Computed values

| Compound | System | Theory | Remark | Result |
|---|---|---|---|---|
| additional C atom in a-Ta$_{36}$Si$_{14}$N$_{50}$ | mean of the supercells, without zero-point correction | RPBE on rescaled r2SCAN geometries | not checked against measurements; the glass itself settled at a site, which makes this unsure; a learned potential made the glass | solution energy at the most stable site (per atom, from diamond) 0.20 eV |
| I atom loss from gas-phase AsI$_2$⁻ to give AsI⁻ | - | ωB97M-V//ωB97X-D3(BJ) | not checked against measurements; a ground state's spin is unsure | dissociation energy at 0 K 2.46 eV |